DFT results

[r2SCAN+rVV10] gallium bismide (#69): reflectivity (450 nm) = 78 %, reflectivity (550 nm) = 82 %, reflectivity (633 nm) = 81 %, reflectivity (650 nm) = 80 %
[r2SCAN] Au6ZnGe2 (#12): reflectivity (450 nm) = 65 %, reflectivity (550 nm) = 70 %, reflectivity (633 nm) = 71 %, reflectivity (650 nm) = 72 %